DFT results

TiPtSe2Te2 (space group Pm); WC; calculated bandgap energy: 0.00 eV
ReNbS$_{2}$Se$_{2}$ (space group #187), +2% uniaxial strain along [1-100]; LDA; calculated bandgap energy: 0.00 eV
ruthenium boride (RuB$_{4}$) (space group #58), at 8 GPa; GGA-PBE; calculated bandgap energy: 0.00 eV
magnesium zinc oxide (Mg$_{5}$ZnO$_{6}$) (space group #65); LDA; calculated bandgap energy: 2.80 eV
Si3Ge3N8 (space group Pm), +1% biaxial strain in the (001) plane, other dimensions held; LDA; calculated bandgap energy: 2.99 eV
WO2Cl (space group P4/mmm), +0.8% biaxial strain in the (001) plane; r²SCAN; calculated bandgap energy: 0.00 eV
cubic Laves phase Al$_{2}$Lu, on the lattice of ScAl2; LDA; calculated bandgap energy: 0.00 eV; vs experimental value: unstrained Al2Lu (C15 (Cu2Mg type), Fd-3m): band gap = 0 eV (a metal, no gap)
HfZr (space group Cm); GGA-PBE; calculated bandgap energy: 0.00 eV